Calculated properties

Crystal & System & Theory & Remark & Thermodynamic transition level ε(-1/-2) relative to the Ge valence band maximum [eV] \\
\hline
O vacancy close to the Ge(001)/GeO$_2$ interface & 2.7 Å into the amorphous GeO2 from interface 1, at a site bonded to 2 Ge & r²SCAN & one site in one model; a metastable level in HSE06; includes a wider rearrangement of the stack; the carrier is trapped on other atoms nearby; its rebonding leaves an atom further out short of a bond; not converged with the cell's size; a charge may be bound only by the small cell; the same calculation in HSE06 missed its lab check & 0.04 \\